Computed values

Crystal  Case  Functional  Remark  Result
an O vacancy near the interface of amorphous ZrO2 on amorphous Al2O3  1.7 Å into the amorphous ZrO2 from interface 2, at a site bonded to 1 Al + 2 Zr, Fermi level at the VBM of amorphous ZrO2, against O2 molecules  HSE  one site in one model; includes a wider rearrangement of the stack; the carrier is trapped on other atoms nearby; not converged with the cell's size; not checked against measurements  formation energy of the +1 charge state 1.79 eV
CH3CCCCH3/RuAl(100) (Al-terminated)  -  r2SCAN+rVV10//rev-vdW-DF2  the same calculation in rev-vdW-DF2 missed its lab check  formation energy (reference species: CH4(g), H2(g)) 6.23 eV
Rh(211) with adsorbed CHCC  -  RPBE//rev-vdW-DF2  the same calculation in rev-vdW-DF2 missed its lab check  formation energy (reference species: CH4(g), H2(g)) 4.40 eV
interstitial O in amorphous InGaZnO4 of low density (5.24 g/cm³)  at a site where it rests at charge 0 as a peroxide ion, with O bonded to In at 2.14 Å, In at 2.15 Å, and O bonded to Zn at 2.04 Å, In at 2.28 Å, Fermi level at the conduction band minimum, against ½O2  HISS  a learned potential made the glass; not checked against measurements, and a related check on crystals missed; one site in one model; includes a lasting rearrangement of the glass  energy required to form the defect in charge state -2 -2.30 eV
cyclo[CCHCHCHCH] adsorbed on Si-terminated C54-TiSi2(111) precovered with 2.2 Ti(Cp) per nm²  1.82 nm² cell  r2SCAN+rVV10//rev-vdW-DF2  the same calculation in rev-vdW-DF2 missed its lab check on clean surfaces  formation energy (reference species: CH4(g), H2(g)) 7.17 eV
CH3NC(CH2)NCH2/NiSi2(111) (Si-terminated)  -  RPBE//rev-vdW-DF2  the same calculation in rev-vdW-DF2 missed its lab check  formation energy E_f with respect to gaseous CH4, NH3 and H2 6.14 eV
Mo(HBr)NBr adsorbed on Mo/N-terminated β-Mo2N(001)  -  r2SCAN+rVV10//rev-vdW-DF2  the same calculation in rev-vdW-DF2 missed its lab check; some starts fell apart, so it may be short-lived  formation energy referenced to solid Mo and gas-phase HBr, NH3 and H2 -1.90 eV
a-In-Zn-O (In:Zn = 1:3) containing an O_i defect  at a site where it rests at charge 0 as a peroxide ion, with O bonded to Zn at 2.08 Å, In at 2.27 Å, and O bonded to Zn at 2.02 Å, Zn at 2.02 Å, Zn at 2.05 Å, Fermi level at the conduction band minimum, against ½O2  DD-PBE0  a learned potential made the glass; not checked against measurements, and a related check on crystals missed; one site in one model  energy required to form the defect in charge state 0 1.00 eV
fluorine substituting for oxygen in amorphous indium gallium zinc oxide (In:Ga:Zn = 5:1:3)  at an O site originally bonded to Ga at 1.88 Å, In at 2.16 Å, In at 2.18 Å, In at 2.23 Å, Fermi level at the conduction band minimum, against ½F2 and ½O2  HISS  a learned potential made the glass; not checked against measurements; one site in one model  energy required to form the defect in charge state +1 -0.94 eV
F-doped amorphous In-Zn-O (one F_O, In:Zn = 2:1)  at an O site originally bonded to In at 2.07 Å, In at 2.15 Å, In at 2.23 Å, In at 2.52 Å, Fermi level at the conduction band minimum, against ½F2 and ½O2  HSE06 (relaxed in HSE06)  a learned potential made the glass; not checked against measurements; one site in one model  energy required to form the defect in charge state +1 -1.51 eV
Ru(Me-amd)2 adsorbed on Ru(10-15)  Me-amd: N,N'-dimethylacetamidinate  optB88-vdW//rev-vdW-DF2  the same calculation in rev-vdW-DF2 missed its lab check  formation energy referenced to solid Ru and gas-phase CH4, NH3 and H2 4.61 eV
Co(0001) with adsorbed CH3N(CH2)CHCN(CH3)CH3  -  optB88-vdW//rev-vdW-DF2  the same calculation in rev-vdW-DF2 missed its lab check  formation energy E_f with respect to gaseous CH4, NH3 and H2 5.55 eV